According to r²SCAN, the hafnium zirconium nitride Hf3ZrN (space group Cm) has an average volume per atom of 18.6 Å^3/atom. According to r²SCAN+rVV10, AlCuGeSe4 (space group I-4) has a shear elastic modulus of 29 GPa and a modulus of elasticity of 73 GPa. At the r²SCAN level, Sr7Mg16CdO24 (space group Fmm2) shows a D_calc of 4.29 g/cc, a formation energy ΔEcp relative to the most competing phases of 88 meV/atom and an atomisation energy per atom of 5.09 eV/atom. According to r²SCAN+rVV10, CrHoO4Cl (space group C2/m) has an average volume per atom of 15.5 Å^3/atom. According to r²SCAN, ZrCu8Cd3 intermetallic (space group R3m) has an average volume per atom of 14.3 Å^3/atom. According to GGA-PBEsol, the (101) face of nickel boride Ni3B (space group Pnma) (without spin polarization) has a specific surface energy of 2.61 J/m2. According to r²SCAN, the (001) surface of Zr4ZnO2 (space group Cmcm) has a work function of 3.13 eV. At the r²SCAN level, MnRu4Ga3 intermetallic (space group I4/mmm) shows a largest local moment of 3.11 μ_B, a magnetization of 0.00 T, a magnitude of the spin polarization at the Fermi level of 0.00 % and a ferromagnetic stabilization energy relative to the lowest competing magnetic order of -8 meV per magnetic atom. At the r²SCAN level, a neutral O vacancy in MgIr2O6 (space group P42/mnm) (O-rich) shows a formation energy of 3.31 eV. At the r²SCAN+U level, Y24Cu7VO48 (space group P1) shows a D_calc of 5.46 g/cc and a formation energy ΔEcp relative to the most competing phases of 71 meV/atom. According to r²SCAN+rVV10, the (114) face of ordered BeTe0.75Se0.25 (space group P-4m2) has an ionisation energy of 5.63 eV. According to r²SCAN+rVV10, the neodymium telluride NdTe3 (space group Cmcm) has a D_calc of 6.98 g/cc, a formation energy ΔEcp relative to the most competing phases of -19 meV/atom and a N(EF) of 0.20 per eV per atom.